When Y3Cu2O6 in I4/mmm is calculated with r2SCAN, the width of the clear window above the lowest plasmon is 0.88 eV, the width of the hyperbolic range of photon energy is 1.26 eV, the chroma C* is 13, the lightness L* is 40, the redness a* is -6 and the yellowness b* is -11.